Simulation summary

r2SCAN+rVV10 gives tetragonal TaAs(103) grown on rhombohedral InF₃(101̄4) a shortest interatomic distance across the interface of 1.92 Å and an interfacial dipole energy of -0.856 eV.

r2SCAN+rVV10 gives MAX-phase Ti₂AlN(0001) grown on cubic Xe(111) a shortest interatomic distance across the interface of 4.07 Å and an interfacial dipole energy of 0.570 eV.

r2SCAN+rVV10 gives cubic TaN(100) grown on hexagonal BeO(101̄0) a shortest interatomic distance across the interface of 1.80 Å and an interfacial dipole energy of -0.292 eV.

r2SCAN+rVV10 gives monoclinic Nb₂Se(100) grown on cubic CuI(110) a shortest interatomic distance across the interface of 2.60 Å and an interfacial dipole energy of -0.648 eV.

r2SCAN+rVV10 gives hexagonal Ti(101̄0) grown on cubic BAs(110), lattice match 3 a shortest interatomic distance across the interface of 2.13 Å and an interfacial dipole energy of -0.574 eV.

r2SCAN+rVV10 predicts that fcc Al(111) grown on trigonal Sm₂O₂S(011̄1) has a shortest interatomic distance across the interface of 1.83 Å and an interfacial dipole energy of 1.04 eV.

r2SCAN+rVV10 predicts that orthorhombic InSbS₃(001) grown on cubic Si(100) has a shortest interatomic distance across the interface of 2.12 Å and an interfacial dipole energy of -0.0578 eV.

r2SCAN+rVV10 predicts that hexagonal FeSn(101̄0) grown on TiO₂(101) (P4₂/mnm) has a shortest interatomic distance across the interface of 1.96 Å and an interfacial dipole energy of -0.187 eV.

r2SCAN+rVV10 predicts that P63/mmc Co(10-10) on C2/m Lu2Si2O7(110) has a shortest interatomic distance across the interface of 2.09 Å and an interfacial dipole energy of 1.01 eV.

r2SCAN+rVV10 gives P42/mnm MoO2(100) on P21/c Ca3WO6(10-1) a shortest interatomic distance across the interface of 1.79 Å and an interfacial dipole energy of 2.35 eV.

r2SCAN+rVV10 gives Fm-3m RbF(100) on Cmc21 Bi2SiO5(100) a shortest interatomic distance across the interface of 2.28 Å and an interfacial dipole energy of -2.95 eV.

r2SCAN+rVV10 predicts that P4/mbm Ta3B2(111) on Pm-3m BaSnO3(110) has a shortest interatomic distance across the interface of 1.44 Å and an interfacial dipole energy of 0.185 eV.